Simulation summary

When WNb2Ta2C5 (space group Imm2) is calculated with PET-OMat-S (machine-learned potential), the average volume per atom is 11.2 Å³ per atom.
We ran PET-MAD-S 1.6 (machine-learned potential) on ordered Cd0.25Zn0.75F2 (space group C2/m) and found that its GH is 32.38 GPa, its Young's modulus (Voigt–Reuss–Hill average) is 87.12 GPa, its ν_VRH is 0.345, its polycrystalline P-wave velocity is 5.150 km/s, its transverse sound velocity vt of the polycrystalline aggregate is 2.504 km/s and its θD from the mean sound velocity is 362.5 K.